DFT results

crystal	symmetry	case	method	remark	result
Mn substituting for Al at the Σ3 (112)[1-10] symmetric tilt grain boundary in L12 Al3Sc	-	0.61 solute atoms per nm²	r2SCAN + Landauer transport	this method missed its lab check on pure metals' clean boundaries; what a magnetic solute adds depends strongly on the functional; may not be converged	specific resistance for spin-up electrons 3.69 fΩ m²; AR_↓ 3.75 fΩ m²
the reaction Ir(hfac)(CO)2* → Ir(hfac)(CO)* + CO* on Ir(211) precovered with 7.7 NH per nm²	-	1.82 nm² cell, hfac: hexafluoroacetylacetonate	r2SCAN+rVV10//rev-vdW-DF2	the same calculation in rev-vdW-DF2 missed its lab check on clean surfaces' barriers; the top lies below the separated reactants or products	TS energy vs. gas-phase reactant -2.21 eV
aqueous conversion of [Ta(C6H12NO3)(OH)2] (distorted octahedral, singlet, ligand bound by 3 alcohol O and 1 amine N) to [Ta(C6H13NO3)(OH)3] (pentagonal bipyramidal, singlet, ligand bound by 2 alcohol O, 1 alcohol OH and 1 amine N, protonated at coordinated alcohol O)	-	balanced by liquid water; ligand, in any protonation state: triethanolamine	r2SCAN-D4/SMD//B3LYP-D4 with no outer waters	not checked against measurements	ΔG°(25 °C) 28.0 kJ mol⁻¹
Al(C2H5)2I* → Al(C2H5)2* + I* step on the (001) face of Al/Cu-terminated η2-CuAl, indexed with b < c < a	-	-	rev-vdW-DF2	this method missed its lab check; the saddle has no imaginary mode on a rigid slab	ETS − EIS, with the adsorbed reactant as initial state 0.39 eV; TS energy vs. gas-phase reactant -1.51 eV
tetragonal (P42/nmc) Hf0.5Zr0.5O2 co-doped with 6.25 at.% Ba and 12.5 at.% Nb (cation basis)	-	relaxed lattice parameters and positions (zero stress), one Hf13Zr13Nb4Ba2O64 SQS, no configurational averaging	r2SCAN+rVV10	the tetragonal cell is distorted, and is tetragonal only on average	crystal volume per cation-sublattice site 34.85 Å3
hydrogen-terminated silicon (110) with one hydrogen atom on every surface atom	-	band of the rock of CH3 bonded to Si (the 3rd highest in wavenumber of 3 such; one mode per cell) at the reacting site after the step Si-H* + SiMe3(NMe2) → Si-SiMe3* + HNMe2, 1.3 nm² surface cell	rev-vdW-DF2	not checked against measurements; the product may have lower forms	out-of-plane IR intensity per cell 0.0 km/mol
GaN	P63mc	Ti on Ga's site at the threading edge (a-type) dislocation, Burgers vector 1/3⟨11-20⟩, line along [0001], glide plane (1-100), core structure: 8 ring, one defect per 10.4 Å of line	r2SCAN	this method missed its lab check in Si; the clean core has a lower form, which was corrected for; the core shifts or is rebuilt, so it depends on the defects' spacing	defect–dislocation binding energy at EF = EV + 0.5 eV, positive for attraction 0.99 eV; defect–dislocation binding energy at EF = EV + 2.03 eV, positive for attraction 1.51 eV
bixbyite yttria	-	nitrogen–hydrogen defect pair (N_{O}–H_{i}), charge +1, spin 1/2, about C1 symmetry, nucleus: Y with 5 O at 2.19 to 2.29 Å, 1 H at 2.43 Å and 1 N at 2.44 Å, 2.44 Å from the atom with the most spin	PBEsol on HSE06 geometries	this charge is never the stable one; the isotropic part lacks core polarization	A_iso(⁸⁹Y) -8.72 MHz; axial component b of the ⁸⁹Y hyperfine tensor (where A∥ = a + 2b) -7.30 MHz